Calculated properties

[HSE06+D3] Kr (krypton) in Fm-3m, #225: a = 6.020 Å, density = 2.551 g cm⁻³, mean NN distance = 4.257 Å, shortest bond length from Kr to its first coordination sphere = 4.257 Å, maximum distance from Kr to its first-shell neighbors = 4.257 Å [experimental value: a = 5.81 Å (fcc, solidified gas); Kr (solid, Fm-3m): density 2823 kg/m³ (solid at the melting point)]
[PBEsol] Cs2RuCl5Br in I4mm, #107: formation energy = -1.31 eV atom⁻¹
[MACE-MPA-0+D3(BJ) (machine-learned potential)] Cu2CdGeTe4 in I-4: single-crystal elastic constant C44 = 20.12 GPa, Poisson's ratio (Hill) = 0.369, longitudinal wave speed cL in a polycrystal = 3.329 km s⁻¹, polycrystalline transverse sound velocity = 1.519 km s⁻¹, Debye temperature from elastic constants = 166.9 K
[MACE-MPA-0 (machine-learned potential)] Mg2HfIn in P4/mmm, #123 (remark: without LO-TO splitting): highest Γ-point phonon frequency = 248 cm-1
[PBEsol+DMFT] CoB (cobalt monoboride) in Pnma, #62: max. long-lived d moment (PM state) = 0.058 μB, largest instantaneous d-electron local moment = 1.403 μB, quasi-particle mass in units of the bare band mass = 1.283
[rev-vdW-DF2] NbIrGa5 in P4/mmm, #123: mean density of states in a window of roughly ±0.2 eV centred on EF = 0.490 states/eV per atom
[PBEsol] TaVSi3C5 in Cm, #8: calculated E_gap = 0.00 eV
[HSE03] ordered MoS0.5SeTe0.5 in P3m1, #156: calculated E_gap = 0.74 eV
[HSE06+BSE] Na4Li4HfSnO8 in P-1, #2: n_BSE(589 nm) = 1.912
[r2SCAN] MgCdSeTe in R3m, +1% biaxial strain in the (10-10) plane: mean atomic volume = 31.1 Å3/atom
[r2SCAN] Hf2Zr3N4 in P-3m1, #164, under 12 GPa (remark: doubtful): mean density of states in a window of roughly ±0.2 eV centred on EF = 0.369 states/eV per atom
[MACE-MPA-0 (machine-learned potential)] Nb8Co in I4/mmm: lowest optical phonon frequency at Γ (imaginary shown as negative) = 93.55 cm-1
[r2SCAN] TaWMo4CuIr in Pmm2, #25: mean density of states in a window of roughly ±0.2 eV centred on EF = 1.085 states/eV per atom
[r2SCAN] ordered Hg0.5Zn0.5S0.75Te0.25 in Cm, #8: formation energy = -0.49 eV atom⁻¹
[r2SCAN] MnFe11Ir4 in Pm-3m, -1.6% biaxial strain in the (001) plane: mean atomic volume = 12.7 Å3/atom
[LDA] CaYCu2Ga in Imm2, #44 (remark: doubtful: it includes the strain energy of another functional's geometry): formation energy = -0.33 eV atom⁻¹
[mBJ] CsAs4N3O6 in P6/mmm, #191, +1.8% [1-100]/[11-20] shear strain: electron effective mass = 0.51 m_e
[MS1] NdCN2F in Cmcm (remark: doubtful: it includes the strain energy of another functional's geometry): formation energy = -1.70 eV atom⁻¹
[LDA] rhodochrosite (manganese carbonate) in R-3c, #167, +1% uniaxial deformation along [0001]: largest on-site spin moment = 4.507 μB [experimental value: unstrained MnCO3 (calcite, R-3c): ordered moment 5 μB (for Mn)]
[Hartree-Fock] MnPb3S2Te2 in R-3m, #166: largest on-site spin moment = 4.754 μB
[vdW-DF3-opt2] LaRhP in P63/mmc, #194: mean atomic volume = 20.4 Å3/atom
[Stillinger-Weber (force field)] ordered Cd0.2Zn0.8S0.2Se0.8 in I-4m2, #119: single-crystal elastic constant C44 = 35.43 GPa, Poisson's ratio (Hill) = 0.301, longitudinal wave speed cL in a polycrystal = 4.571 km s⁻¹, polycrystalline transverse sound velocity = 2.437 km s⁻¹, Debye temperature from elastic constants = 284.4 K
[r2SCAN+rVV10] PbS (lead sulfide) in P63mc, #186: density = 6.755 g cm⁻³, mean NN distance = 2.682 Å, a = 3.978 Å, unit-cell edge length c = 17.17 Å, avg. NN distance at the S site (3 neighbors) = 2.682 Å [experimental value: PbS (phase not stated): density 7500 kg/m³ (cubic)]
[PBEsol] Hf2N2Se in Immm, #71 (remark: doubtful): electron effective mass = 0.40 m_e
[HSE06] SrSnO3 (strontium stannate) in Imma, #74, under 5 GPa: maximum distance from O to its first-shell neighbors = 2.037 Å, change in cell volume = -2.827 %
[BLYP] LaNiO6Cl in P312, #149 (remark: not the ground state; doubtful): formation energy = -0.95 eV atom⁻¹
[HSE06] Sc2CuAgTe4 in Ima2, #46: formation energy = -0.97 eV atom⁻¹
[HSE06] ScGaBr6 in Fm-3m, on the lattice of YGaBr6: calculated E_gap = 1.22 eV
[PET-MAD-S 1.6 (machine-learned potential)] Co4Ga3Al in R-3m, at 3 GPa: mean atomic volume = 11.2 Å3/atom
[PET-MAD-S 1.6 (machine-learned potential)] ZrPd2Ga in P63/mmc, #194: mean atomic volume = 17.0 Å3/atom
[r2SCAN] VNb in Pmm2, #25: lowest optical phonon frequency at Γ (imaginary shown as negative) = 98.10 cm-1
[HSE06] La4AuAg2In in R-3m, #166 (remark: doubtful: it includes the strain energy of another functional's geometry): formation energy = -0.52 eV atom⁻¹